{"formula": "amorphous SiO2 with 4.1 OH per nm², carrying the product of O-H* + Mo(cht)(CO)3 → O-Mo(CO)3(cht·H)*", "case": "reaction Mo(CO)3(cht·H)* + H2 → Mo(CO)2(cht·H)(H2)* + CO, 1.45 nm² cell", "xc": "HSE06-D3(BJ)//r²SCAN+rVV10", "remark": "not checked against measurements; from a constrained structure, not a true saddle; one patch of a glass that a learned potential made; the slab has a lower form", "activation barrier (from the adsorbed state) [eV]": 1.08, "transition-state energy (relative to the separated reactants) [eV]": 0.92}
{"formula": "Si(100) (2×1) surface with two H per dimer, one on each dimer atom", "case": "reaction Si-H* + MoO2Cl2 → Si-MoO2Cl* + HCl (ligand exchange on a hydrogen-ended surface), 1.18 nm² cell", "xc": "HSE06-D3(BJ)//r²SCAN+rVV10", "remark": "not checked against measurements", "activation barrier (from the adsorbed state) [eV]": 1.25, "transition-state energy (relative to the separated reactants) [eV]": 0.61, "reverse barrier (from the adsorbed products) [eV]": 0.54, "overall barrier (largest rise from any state to a later one, desorption included) [eV]": 1.25}
{"formula": "beta-Si₃N₄ (0001) with 6.0 OH and 6.0 NH groups per nm²", "case": "reaction O-H* + Ru(EtCp)(dmpd) → O-Ru(dmpd)* + EtCpH (Ru(EtCp)(dmpd) = (2,4-dimethylpentadienyl)(ethylcyclopentadienyl)ruthenium), 1.50 nm² cell", "xc": "ωB97M-V//r²SCAN+rVV10", "remark": "r2SCAN+rVV10 missed its lab check on barriers; the slab has a lower form", "activation barrier (from the adsorbed state) [eV]": 2.01, "transition-state energy (relative to the separated reactants) [eV]": 0.91}
{"formula": "H-terminated Si₀.₅Ge₀.₅(100)-(2×1) (one H per dimer atom)", "case": "reaction Ge-H* + SiHCl3 → Ge-Cl* + SiH2Cl2, 1.22 nm² cell", "xc": "ωB97M-V//r²SCAN+rVV10", "remark": "r2SCAN+rVV10 missed its lab check on barriers; one random arrangement of the alloy", "activation barrier (from the adsorbed state) [eV]": 1.57, "transition-state energy (relative to the separated reactants) [eV]": 1.17}